an O vacancy with added H near the interface of orthorhombic Hf0.5Zr0.5O2(100) on amorphous SiO2, 0.3 Å into the orthorhombic Hf0.5Zr0.5O2 from interface 2 by r2SCAN (remark: one site in one model; the passivant doesn't stay bonded at the defect; a nearby site is lower; a lower state of another sort isn't counted; includes a wider rearrangement of the stack; its depth differs with its charge; the same calculation in HSE06 missed its lab check) -> E(+3/+1) − Ev, orthorhombic Hf₀.₅Zr₀.₅O₂ 1.94 eV
O vacancy in the interfacial region of orthorhombic Hf₀.₅Zr₀.₅O₂(100) on amorphous Al₂O₃, 4.2 Å deep in the a-Al₂O₃ layer measured from interface 1, bonded to 3 Al by TASK (remark: one site in one model; not converged with the cell's size; a lower structure may be missing; the same calculation in HSE06 missed its lab check) -> E(+2/0) − Ev, orthorhombic Hf₀.₅Zr₀.₅O₂ 3.64 eV